First-principles data

InLiS2 (space group Cmmm, #65)
functional: DFT-PBEsol
phonon-screened binding energy E_b of the lowest-energy exciton: 0.0630 eV
lowest-exciton radius r_exc including lattice polarization: 15.7 Å
relative weakening of the lowest-lying exciton's binding by ionic polarisation: 43 %
phonon energy ħω below which 90% of the lattice screening arises: 54 meV
direct exciton binding energy relative to the highest polar optical phonon energy: 1.18